First-principles data

Compound	Space group	System	Method	Remark	Result
hexagonal Hf₅Pt₃	P6₃/mcm	-	hybrid DFT (HSE06)	-	density of states within about 0.4 eV of the Fermi level 0.569 states/eV per atom
(101)-oriented tetragonal V₂MoRu₃ surface	P4/mmm	d_slab = 11.1 Å	SOGGA	-	work function 3.94 eV
TaTcIrAl	F-43m	-	DFT-PBEsol	-	density of states within about 0.4 eV of the Fermi level 0.087 states/eV per atom
rhombohedral InGa₆P₇	R3m	neutral In antisite on the P site (In_P) (site 4 of 7), 42-atom supercell, elemental reference states	r2SCAN+D4	doubtful: it includes the strain energy of another functional's geometry	formation energy 3.27 eV
monoclinic Cd₄HgS₂TeSe₂	Cm	-	DFT (r2SCAN)	-	formation energy -0.60 eV/atom
cubic UIn₃	Pm3̄m	substitutional Al on the In site (Al_In), 1 out of 24	DFT (r2SCAN)	-	density of states within about 0.4 eV of the Fermi level 0.484 states/eV per atom; net spin moment of the cell 0.000 μB
Ba2MgPd4Sb3	P-4m2	neutral B interstitial, 30-atom cell, from the pure elements	MACE-MPA-0 (machine-learned potential)	-	formation energy 2.30 eV
monoclinic MgCd₃Hg₂Te₆	C2	substitutional In on the Hg site (In_Hg) (site 2 of 2), 1 out of 6	PBEsol+D3(BJ)	-	calculated widest gap near the Fermi level 0.358 eV; calculated gap between filled and empty levels 0.000 eV